First-principles data

* RuRh2Al3 (P4/mmm), Pb substituting for Al (8-fold site), 1 in 12: DFT-PBEsol substitution energy 3.43 eV
* intermetallic Ti3Mo2Pt(010) surface (Cmmm), 19.9 Å film: MS-PBEl E_vac − EF 4.22 eV
* thallium cadmium indium bromide TlCdInBr6 (P312), (11-20) surface, 7.0 Å film: HISS theoretical Eg^dir 4.497 eV
* zirconium nickel silicide Zr3Ni4Si2 (P31m): DFT-PBEsol electronic DOS in a window of about ±0.4 eV centered on the Fermi energy 0.796 states/eV per atom
* BaRhPd2Ga4 (R-3m), (11-20) surface, 10.6 Å film: GAM electronic DOS in a window of about ±0.2 eV centered on the Fermi energy 0.635 states/eV per atom
* P4N6O (Pnnm), Ge substituting for P (next to 4 N), 1 in 16: DFT-HSE06 substitution energy 3.94 eV
* intermetallic LiBaBi(11-20) surface (P63/mmc), 5.0 Å film: mBEEF (remark: doubtful: it includes the strain energy of another functional's geometry) surface energy γ 0.50 J/m^2
* zirconium titanium nitride ZrTi7N8 (Cmmm), neutral titanium vacancy (V_{Ti}) (site 2 of 4), 32-atom cell: r²SCAN+rVV10 electronic DOS in a window of about ±0.4 eV centered on the Fermi energy 0.367 states/eV per atom
* intermetallic Pd7Cu4In (P-1), neutral antisite palladium on the copper sublattice (Pd_{Cu}) (next to 3 Cu and 9 Pd), 24-atom cell, from the pure elements: DFT-HSE06 (remark: doubtful: it includes the strain energy of another functional's geometry) defect formation enthalpy ΔHf 0.09 eV
* Ga7As5Sb2 (Cm), Si substituting for Sb (site 1 of 2), 1 in 6: DFT (LDA) (remark: doubtful: it includes the strain energy of another functional's geometry) substitution energy 0.41 eV
* intermetallic Sc3PtNi2 (P4/mmm): mBEEF electronic DOS in a window of about ±0.4 eV centered on the Fermi energy 0.619 states/eV per atom
* ZnMoN2 (P63mc), neutral Zn-on-Mo antisite, 32-atom cell: DFT-HSE06 theoretical energy gap between occupied and unoccupied states 0.000 eV
* alpha-SrSiO3, scandium-on-strontium substitution (Sc_{Sr}) (site 1 of 2), 1 in 6: DFT-r2SCAN substitution energy 2.27 eV
* gallium aluminum nitride GaAlN2 (Pca21), (100) surface, 13.6 Å film: HSE06@PBE CBM depth below vacuum 3.05 eV
* In2Al2AsSb3 (P1), (010) surface, 8.8 Å film: HSE12s theoretical Eg^dir 1.744 eV
* Ta3WMn2 (P4/mmm), (110) surface, 8.7 Å film: DFT-PBEsol electronic DOS in a window of about ±0.2 eV centered on the Fermi energy 0.907 states/eV per atom